Calculations on an O atom (bonded to 1 In and 2 Ga at 1.81 to 2.21 Å) in a-In-Ga-O (cation ratio In:Ga = 1:5) (pristine, quenched model 2) with LAK on r2SCAN geometries (remark: such values missed their lab check; a learned potential made the glass) yield a ¹⁷O C_Q of 4.01 MHz.
With LAK on r2SCAN geometries, we obtain for an O atom (bonded to 2 In, 1 Ga and 1 Zn; to 2 In and 1 Ga without the defect; 2.13 Å from the defect) at an O vacancy (charge 0; the missing O was bonded to 3 In and 1 Ga; nearest metals In at 1.5 Å, In at 1.9 Å, Ga at 2.4 Å, In at 2.8 Å and Zn at 3.2 Å) in amorphous In-Ga-Zn-O (In:Ga:Zn = 2:1:1) (remark: such values missed their lab check; a learned potential made the glass; includes a lasting rearrangement of the glass) a ¹⁷O C_Q of 4.05 MHz.
With DFT-r2SCAN, we obtain for an O atom (bonded to 3 In and 1 Zn; 3.84 Å from the defect) at an O vacancy (charge +2; the missing O was bonded to 4 In; nearest metals In at 2.1 Å, In at 2.4 Å, In at 2.6 Å, In at 2.6 Å and Zn at 3.4 Å) in amorphous In-Ga-Zn oxide (In:Ga:Zn = 10:1:1) (remark: such values missed their lab check; a learned potential made the glass) a ¹⁷O C_Q of -2.77 MHz and an asymmetry parameter of the nuclear quadrupole interaction of 0.47.
With DFT-r2SCAN, we obtain for an O atom (bonded to 2 In and 1 Zn at 1.92 to 2.09 Å) in InGaZnO4 (amorphous, low density, 5.24 g/cm³) (pristine, quenched model 2) (remark: such values missed their lab check; a learned potential made the glass) a ¹⁷O C_Q of 5.29 MHz and an asymmetry parameter of the nuclear quadrupole interaction of 0.67.
Calculations on an O atom (bonded to 4 Zn; 2.62 Å from the defect) at an O vacancy (charge 0; the missing O was bonded to 1 In, 1 Ga and 2 Zn; nearest metals Ga at 1.7 Å, In at 1.8 Å, Zn at 1.9 Å, Zn at 2.8 Å and Zn at 2.9 Å) in amorphous In-Ga-Zn oxide (In:Ga:Zn = 5:1:6) with DFT-r2SCAN (remark: such values missed their lab check; a learned potential made the glass) yield a ¹⁷O C_Q of -2.26 MHz and an asymmetry parameter of the nuclear quadrupole interaction of 0.50.
With DFT-r2SCAN, we obtain for an O atom (bonded to 2 In and 2 Zn at 1.94 to 2.18 Å) in amorphous In-Ga-Zn-O (In:Ga:Zn = 3:1:2) (pristine, quenched model 1) (remark: such values missed their lab check; a learned potential made the glass) a ¹⁷O C_Q of 2.13 MHz and an asymmetry parameter of the nuclear quadrupole interaction of 0.77.
With LAK on r2SCAN geometries, we obtain for an O atom (bonded to 2 Ga and 1 Zn; 3.41 Å from the defect) at an O vacancy holding one H (charge +1; as H on metal; the missing O was bonded to 2 Ga and 2 Zn; nearest metals Zn at 1.6 Å, Zn at 1.9 Å, Ga at 3.1 Å, Zn at 3.1 Å and Ga at 3.2 Å) in amorphous Ga-Zn oxide (Ga:Zn = 1:1) (remark: such values missed their lab check; a learned potential made the glass; includes a lasting rearrangement of the glass) a ¹⁷O C_Q of 4.75 MHz.
Calculations on an O atom (bonded to 4 In; 3.37 Å from the defect) at interstitial H (charge -1; as H on metal; nearest metals Zn at 1.7 Å, Zn at 1.8 Å, In at 2.2 Å, Zn at 3.3 Å and Zn at 3.3 Å) in a-In-Zn-O (cation ratio In:Zn = 1:1) with HSE06 on r2SCAN geometries (remark: such values missed their lab check; a learned potential made the glass; usually not the lowest form at this charge; includes a lasting rearrangement of the glass) yield a ¹⁷O C_Q of 1.52 MHz.
Calculations on an O atom (bonded to 1 Ga and 2 Zn; 3.27 Å from the defect) at an O vacancy (charge +2; the missing O was bonded to 2 Ga and 2 Zn; nearest metals Ga at 2.1 Å, Zn at 2.4 Å, Zn at 2.8 Å, Ga at 3.0 Å and Zn at 3.4 Å) in a-Ga-Zn-O (cation ratio Ga:Zn = 1:2) with LAK on r2SCAN geometries (remark: such values missed their lab check; a learned potential made the glass; includes a lasting rearrangement of the glass) yield a ¹⁷O C_Q of 4.88 MHz.
Calculations on an O atom (bonded to 4 Zn; 3.38 Å from the defect) at an O vacancy (charge +2; the missing O was bonded to 1 Ga and 3 Zn; nearest metals Zn at 1.9 Å, Zn at 2.4 Å, Ga at 2.8 Å, Zn at 3.0 Å and Zn at 3.1 Å) in amorphous In-Ga-Zn-O (In:Ga:Zn = 1:3:6) with LAK on r2SCAN geometries (remark: such values missed their lab check; a learned potential made the glass) yield a ¹⁷O C_Q of 1.56 MHz.
Calculations on an O atom (bonded to 1 In and 2 Ga at 1.86 to 2.20 Å) in amorphous In-Ga-Zn-O (In:Ga:Zn = 1:2:1) (pristine, quenched model 2) with LAK on r2SCAN geometries (remark: such values missed their lab check; a learned potential made the glass) yield a ¹⁷O C_Q of 5.58 MHz.
With r2SCAN with semicore states, we obtain for an O atom (bonded to 2 In and 1 Ga at 1.88 to 2.13 Å) in amorphous In-Ga-Zn oxide (In:Ga:Zn = 2:1:3) (defect-free, quenched sample 2) (remark: such values missed their lab check; a learned potential made the glass) a ¹⁷O C_Q of 3.71 MHz.
With LAK on r2SCAN geometries, we obtain for an O atom (bonded to 1 Ga and 3 Zn; 3.57 Å from the defect) at an O vacancy (charge 0; the missing O was bonded to 4 Zn; nearest metals Zn at 1.4 Å, Zn at 1.9 Å, Zn at 1.9 Å, Ga at 3.3 Å and Zn at 3.5 Å) in a-Ga-Zn-O (cation ratio Ga:Zn = 1:5) (remark: such values missed their lab check; a learned potential made the glass) a ¹⁷O C_Q of -2.23 MHz.
With HSE06 on r2SCAN geometries, we obtain for an O atom (bonded to 2 In, 1 Ga and 1 Zn; 3.67 Å from the defect) at interstitial H (charge +1; as a hydroxyl; nearest metals Ga at 2.5 Å, In at 2.7 Å, Ga at 2.8 Å, Zn at 2.8 Å and In at 2.9 Å) in amorphous In-Ga-Zn-O (In:Ga:Zn = 2:2:1) (remark: such values missed their lab check; a learned potential made the glass) a ¹⁷O C_Q of 2.97 MHz.
Calculations on an O atom (bonded to 1 In and 3 Zn; 3.72 Å from the defect) at interstitial H (charge -1; as a hydroxyl; nearest metals Zn at 2.4 Å, Zn at 2.4 Å, In at 2.5 Å, In at 2.6 Å and Zn at 3.4 Å) in a-In-Zn-O (cation ratio In:Zn = 1:3) with LAK on r2SCAN geometries (remark: such values missed their lab check; a learned potential made the glass; it may ionize in a larger cell; metals trap two of the electrons, and in HSE06 such forms are almost never as stable as charge +1; the sign means little, as η is near 1) yield a ¹⁷O C_Q of -1.30 MHz.
Calculations on an O atom (bonded to 4 Ga; 3.22 Å from the defect) at interstitial H (charge -1; as a hydroxyl; nearest metals Ga at 2.6 Å, Ga at 2.6 Å, Ga at 2.8 Å, Ga at 2.9 Å and Ga at 3.1 Å) in amorphous Ga2O3 (a-Ga2O3) with LAK on r2SCAN geometries (remark: such values missed their lab check; a learned potential made the glass; metals trap two of the electrons, and in HSE06 such forms are almost never as stable as charge +1; includes a lasting rearrangement of the glass) yield a ¹⁷O C_Q of -3.45 MHz.
With DFT-r2SCAN, we obtain for an O atom (bonded to 2 In and 1 Ga; 3.94 Å from the defect) at an O vacancy (charge +2; the missing O was bonded to 1 In and 2 Ga; nearest metals Ga at 2.2 Å, In at 2.6 Å, Ga at 3.0 Å, Zn at 3.4 Å and In at 3.5 Å) in amorphous In-Ga-Zn-O (In:Ga:Zn = 1:3:2) (remark: such values missed their lab check; a learned potential made the glass; includes a lasting rearrangement of the glass) a ¹⁷O C_Q of 5.61 MHz and an asymmetry parameter of the nuclear quadrupole interaction of 0.36.
Calculations on an O atom (bonded to 1 In and 3 Zn; 3.79 Å from the defect) at an O vacancy (charge 0; the missing O was bonded to 1 In and 2 Zn; nearest metals In at 1.8 Å, Zn at 1.8 Å, Zn at 2.2 Å, Zn at 2.8 Å and In at 3.4 Å) in amorphous In-Ga-Zn-O (In:Ga:Zn = 1:1:2) with LAK on r2SCAN geometries (remark: such values missed their lab check; a learned potential made the glass) yield a ¹⁷O C_Q of -2.85 MHz.
With HSE06 on r2SCAN geometries, we obtain for an O atom (bonded to 1 In and 3 Zn; 3.91 Å from the defect) at an O vacancy (charge +2; the missing O was bonded to 1 In and 3 Zn; nearest metals Zn at 1.9 Å, Zn at 2.1 Å, In at 2.2 Å, Zn at 2.5 Å and Zn at 3.6 Å) in amorphous In-Ga-Zn-O (In:Ga:Zn = 1:1:4) (remark: such values missed their lab check; a learned potential made the glass) a ¹⁷O C_Q of -3.94 MHz.
Calculations on an O atom (bonded to 4 In; 3.76 Å from the defect) at interstitial H (charge -1; as a hydroxyl; nearest metals In at 2.6 Å, In at 2.6 Å, Zn at 2.7 Å, In at 2.8 Å and In at 2.8 Å) in amorphous In-Ga-Zn-O (In:Ga:Zn = 4:1:1) with HSE06 on r2SCAN geometries (remark: such values missed their lab check; a learned potential made the glass; metals trap two of the electrons, and in HSE06 such forms are almost never as stable as charge +1; the sign means little, as η is near 1) yield a ¹⁷O C_Q of -1.45 MHz.
Calculations on an O atom (bonded to 2 Ga and 1 Zn; 3.35 Å from the defect) at an O vacancy (charge +2; the missing O was bonded to 1 Ga and 3 Zn; nearest metals Ga at 1.8 Å, Zn at 2.0 Å, Zn at 2.2 Å, Zn at 2.7 Å and In at 3.6 Å) in amorphous In-Ga-Zn-O (In:Ga:Zn = 2:1:2) with DFT-r2SCAN (remark: such values missed their lab check; a learned potential made the glass) yield a ¹⁷O C_Q of -2.17 MHz and an asymmetry parameter of the nuclear quadrupole interaction of 0.75.
With DFT-r2SCAN, we obtain for an O atom (bonded to 2 In, 1 Ga and 1 Zn; 2.50 Å from the defect) at interstitial H (charge -1; as H on metal; nearest metals Zn at 1.7 Å, Ga at 1.7 Å, Zn at 2.8 Å, Zn at 2.9 Å and Ga at 3.1 Å) in amorphous In-Ga-Zn-O (In:Ga:Zn = 5:1:3) (remark: such values missed their lab check; a learned potential made the glass; usually not the lowest form at this charge; includes a lasting rearrangement of the glass) a ¹⁷O C_Q of -2.62 MHz and an asymmetry parameter of the nuclear quadrupole interaction of 0.58.
With DFT-r2SCAN, we obtain for an O atom (bonded to 1 In, 1 Ga and 1 Zn; 3.24 Å from the defect) at an O vacancy holding one H (charge -1; as H on metal; the missing O was bonded to 2 In and 1 Zn; nearest metals Ga at 1.1 Å, Zn at 1.8 Å, Zn at 2.0 Å, In at 3.3 Å and Zn at 3.4 Å) in amorphous In-Ga-Zn-O (In:Ga:Zn = 3:1:1) (remark: such values missed their lab check; a learned potential made the glass; it may ionize in a larger cell; metals trap two of the electrons, and in HSE06 such forms are almost never as stable as charge +1) a ¹⁷O C_Q of 4.84 MHz and an asymmetry parameter of the nuclear quadrupole interaction of 0.52.
With LAK on r2SCAN geometries, we obtain for an O atom (bonded to 1 In and 1 Ga at 1.79 to 2.06 Å) in amorphous In-Ga-Zn-O (In:Ga:Zn = 2:3:1) (pristine, quenched model 2) (remark: such values missed their lab check; a learned potential made the glass; the sign means little, as η is near 1) a ¹⁷O C_Q of -5.37 MHz.
Calculations on an O atom (bonded to 2 In and 2 Ga; 2.94 Å from the defect) at an O vacancy holding two H (charge 0; as two H on metals; the missing O was bonded to 3 In and 1 Zn; nearest metals Zn at 2.1 Å, In at 2.2 Å, In at 2.3 Å, In at 2.5 Å and Zn at 3.1 Å) in amorphous In-Ga-Zn-O (In:Ga:Zn = 4:2:3) with LAK on r2SCAN geometries (remark: such values missed their lab check; a learned potential made the glass) yield a ¹⁷O C_Q of 3.52 MHz.
With DFT-r2SCAN, we obtain for an O atom (bonded to 2 Ga and 1 Zn; 3.73 Å from the defect) at an O vacancy holding one H (charge +1; as H on metal; the missing O was bonded to 2 Ga and 2 Zn; nearest metals Ga at 1.9 Å, Zn at 2.0 Å, Zn at 2.3 Å, Ga at 2.4 Å and Ga at 3.2 Å) in a-Ga-Zn-O (cation ratio Ga:Zn = 5:1) (remark: such values missed their lab check; a learned potential made the glass) a ¹⁷O C_Q of 5.84 MHz and an asymmetry parameter of the nuclear quadrupole interaction of 0.57.
With HSE06 on r2SCAN geometries, we obtain for an O atom (neighbours Ga at 1.82 Å (which has 4 O), Ga at 1.87 Å (5 O), Ga at 2.10 Å (5 O); 2.42 Å from the defect) at an O vacancy holding one H (charge -1; as H on metal; the missing O was bonded to 4 Ga; nearest metals Ga at 1.7 Å, Ga at 2.0 Å, Ga at 2.2 Å, Ga at 2.2 Å and Ga at 3.3 Å) in amorphous In-Ga oxide (In:Ga = 1:2) (remark: such values missed their lab check; a learned potential made the glass; it may ionize in a larger cell; metals trap two of the electrons, and in HSE06 such forms are almost never as stable as charge +1) a ¹⁷O C_Q of 6.45 MHz and an asymmetry parameter of the nuclear quadrupole interaction of 0.23.
With r2SCAN with semicore states, we obtain for an O atom (bonded to 4 In at 2.04 to 2.43 Å) in amorphous In-Zn oxide (In:Zn = 5:1) (defect-free, quenched sample 1) (remark: such values missed their lab check; a learned potential made the glass) a ¹⁷O C_Q of 3.23 MHz.